First-principles data

PBEsol run on hydroxylated α-cristobalite SiO2(101) (single silanols, 4.9 OH/nm²), band of the In-O stretch of O bonded to Hf and In (one mode per cell) at the reacting site after the step Hf-O-H* + InMe3 → Hf-O-InMe2* + CH4 (earlier: HfCl4 binds at O-H and loses Cl as HCl, then H2O replaces the grafted group's Cl with OH, releasing HCl (three times)), 1.6 nm² cell (remark: not checked against measurements; noisy force constants; the product may have lower forms; less sure, as it couples to atoms that were held) finished: IR intensity per cell with the field normal to the surface = 160 km/mol